First-principles data

According to r2SCAN+SOC, C₁₆H₁₆BrNO (space group P2₁) has a hole-band spin splitting of 0.00 meV and a spin splitting ΔCB of 0.00 meV.
At the r2SCAN level, NPdTi₂V (space group P4/mmm) shows an interband ε2 at 0.5 eV of 34, an interband ε2 at 0.75 eV of 31, an interband ε2 at 1 eV of 28, an interband ε2 at 1.25 eV of 29, an interband ε2 at 1.5 eV of 28 and an interband ε2 at 2 eV of 25.
At the r2SCAN level, Ba6PtIn2O (space group Fm-3m) shows a color coordinate L* of 63, an a* value of 2, a CIELAB b* (+ yellow, − blue) of 3 and a C* value in CIELAB color space of 3.
According to r2SCAN+U, NiRuF6 (space group R-3) has an elastic constant C15 of 0.6 GPa.
At the r2SCAN level, C₂InNb₄Sn (space group P-6m2) shows a density of states at the Fermi level of 0.45 per eV per atom.
According to r2SCAN+rVV10 shifted to the HSE06 gap, C₂₀H₃₂O₂Si₄ (space group P-1) has a refractive index for 589 nm light polarised at an angle of 20° to the b-axis of 1.57, a refractive index at 589 nm for light polarized almost perpendicular to the bc plane of 1.75 and a refractive index at 12° from [001] at a wavelength of 589 nm of 1.80.
According to HSE06, Al₂Ca₃N₄ (space group C2/m) has a calculated band gap of 2.47 eV.
At the r2SCAN level, Rb2Zn2OS2 (space group C2/m) shows an E_f of -1.33 eV/atom.